Simulation summary

| Formula | Space group | System | Method | Remark | Formation energy from the elements [eV/atom] | observed |
|---|---|---|---|---|---|---|
| LiSbO2 | C2/c | - | GGA-PBEsol | - | -1.67 | - |
| tetragonal Sc3InBN5 | #107 | - | PET-OMAD-S (machine-learned potential) | - | -0.90 | - |
| cubic K2SnCl6 | #225 | - | SCAN | doubtful: it includes the strain energy of another functional's geometry | -1.69 | formation enthalpy = -1518 kJ/mol, or -1.748 eV/atom (single crystal, 298 K) |
| rhombohedral Zr2CO | #166 | - | revTPSS | doubtful: it includes the strain energy of another functional's geometry | -1.94 | - |
| Ga6SbBi5 | Cm | - | rev-vdW-DF2 | doubtful: it includes the strain energy of another functional's geometry | 0.02 | - |
| rhombohedral RuIrSi4 | #166 | - | GGA-PBE | - | -0.36 | - |
| rhombohedral ZrVSi2 | #166 | - | GGA-PBE | - | -0.36 | - |
| cubic perovskite SrSnO3 | - | - | PBEsol+D3(BJ) | - | -2.45 | - |
| rhombohedral LiNbWO6 | #146 | - | GGA-PBE | - | -2.37 | - |
| orthorhombic PtMgPb | #74 | - | PET-OMAD-S (machine-learned potential) | - | -0.38 | - |
| triclinic Sr4Ir3CrO12 | #2 | - | PBE+U | - | -2.18 | - |
| HfTi3O8 | C2/m | - | LDA | - | -3.73 | - |
| triclinic Li3Mn2Ni2O8 | #2 | - | PBE+U | - | -1.82 | - |
| SnGaSbTe4 | - | sheet | GGA-PBE | - | -0.16 | - |
| tetragonal HfVN2 | #123 | - | GGA-PBE | not the ground state | -1.32 | - |
| rhombohedral Zr3Si3N8 | #146 | - | GGA-PBE | - | -1.05 | - |
| monoclinic NaScCrO4 | #4 | - | PBE+U | - | -2.71 | - |
| tetragonal TiPd2Zn | #123 | - | GGA-PBE | - | -0.54 | - |
| B1 FeO | - | initial structure: I4/mmm | GGA-PBE | - | -0.87 | formation enthalpy = -64.3 kcal/mol (291 K) |
| tetragonal FeMn2CSn | #123 | - | GGA-PBEsol | doubtful: it includes the strain energy of another functional's geometry | -0.06 | - |
| monoclinic LuGa2AlO6 | #8 | - | SCAN | doubtful: it includes the strain energy of another functional's geometry | -2.83 | - |
| rhombohedral Ru4GeSi3 | #146 | - | GGA-PBEsol | doubtful: it includes the strain energy of another functional's geometry | -0.59 | - |
| tetragonal SnSiO4 | #109 | - | GGA-PBEsol | - | -2.17 | - |
| PrCo8P5 | Pmmn | - | GGA-PBE | - | -0.72 | - |
| Co3RuGeSi3 | R3 | - | GGA-PBE | - | -0.47 | - |
| monoclinic PtNiGeSi | #6 | - | optB88-vdW | - | -0.44 | - |
| trigonal SnGeSe4 | #164 | - | LDA | doubtful: it includes the strain energy of another functional's geometry | -0.23 | - |
| orthorhombic Mo2Se3Te | #44 | - | PET-MAD-S 1.6+D3(BJ) (machine-learned potential) | - | -0.63 | - |
| cubic Pd2AuLi | #225 | - | GGA-PBE | doubtful: it includes the strain energy of another functional's geometry | -0.23 | - |
| hexagonal Mo3SnTe8 | #187 | - | r²SCAN | doubtful: it includes the strain energy of another functional's geometry | -0.18 | - |
| h-ScN | #194 | - | SCAN | - | -2.10 | ScN (Fm-3m): formation enthalpy = -285 kJ/mol, or -1.48 eV/atom (298 K) |
| orthorhombic ZrTa3Si4 | #25 | - | PET-OMAD-S (machine-learned potential) | - | -0.39 | - |